Calculated properties

| compound | case | method | remark | packing density with the lowest energy per molecule (out of 3.93, 4.49 and 5.24) [molecules/nm²] |
|---|---|---|---|---|
| bare Ir(111) surface | ordered monolayer of the phosphonic acid C18H39O3P (R-PO(OH)2 → RPO3H* + ½ H2, R = octadecyl) | r²SCAN+rVV10 on rev-vdW-DF2 geometries | this kind of calculation missed its lab check; at one density or more, a proton has passed between the heads, so the equation gives their average form | 3.93 |